Computed values

1. chalcopyrite magnesium silicon nitride (I-42d), -2.25% uniaxial strain along [110]: DFT (PBE) volume 11 Å³/atom
2. AlB3N4 (C2/m): r2SCAN+D3(BJ) volume 10 Å³/atom